First-principles data

- CPb3 [Pm], -3.6% uniaxial strain along [100]: PBEsol longest C bond length in the first coordination shell 2.287 Å, mean ε_trans 1.216 %
- Mo2Pt3Pd [Pmm2], -1% biaxial strain in the (001) plane: PBEsol DOS near E_F (about ±0.2 eV) 0.597 states/eV per atom, strain energy per atom 5.804 meV per atom, mean biaxial stress (tension positive) -6.130 GPa